r2SCAN meta-GGA predicts that C1 Nb1 W1 (P4/nmm) has a magnetic moment of 0.00 Bohr magnetons per atom.
r2SCAN+U predicts that Mo3 O12 Rh2 (R3̄) has a magnetic moment of 0.00 Bohr magnetons per atom.
r2SCAN+rVV10 predicts that Na6 S5 Se1 (P321) has a magnetic moment of 0.00 Bohr magnetons per atom.
r2SCAN meta-GGA gives Hf5TlPbB8 (P3m1) a magnetic moment of 0.00 Bohr magnetons per atom.
r2SCAN+rVV10 gives La4 Rh1 Te3 (Pm3̄m) a magnetic moment of 0.00 Bohr magnetons per atom.
HSE06+D3 gives As2 Cs2 Ga1 Li1 (Pmma) a magnetic moment of 0.00 Bohr magnetons per atom.
r2SCAN meta-GGA gives Li3Zn4NbS8 (P-4) a magnetic moment of 0.00 Bohr magnetons per atom.
HSE06+D3 gives Ir1 Se12 W3 Y1 (P312) a magnetic moment of 0.00 Bohr magnetons per atom.
r2SCAN+U+rVV10 predicts that silver molybdate (Fd3̄m) has a magnetic moment of 0.00 Bohr magnetons per atom.
r2SCAN+rVV10 gives Cl1 Nb1 S4 Se1 W2 (R3m) a magnetic moment of 0.00 Bohr magnetons per atom.
r2SCAN+rVV10 predicts that Cd1 F35 K17 Mg9 O1 (I4mm) has a magnetic moment of 0.00 Bohr magnetons per atom.
r2SCAN meta-GGA gives C6 Cl4 Sb2 Ta3 Ti6 (C2/m) a magnetic moment of 0.00 Bohr magnetons per atom.
r2SCAN meta-GGA gives Hf1 K2 O9 Si3 (P6₃/m) a magnetic moment of 0.00 Bohr magnetons per atom.
r2SCAN meta-GGA gives Ga4 Pa1 Pd1 Sn1 (P4/mmm) a magnetic moment of 0.00 Bohr magnetons per atom.
r2SCAN meta-GGA gives Al1 In1 Na7 O48 Pr16 Ru7 (P1̄) (remark: 4f moments left out; the magnetic order is undecided) a magnetic moment of 0.04 Bohr magnetons per atom.
optB86b-vdW gives F2 Ge3 Se5 (P2₁) a magnetic moment of 0.00 Bohr magnetons per atom.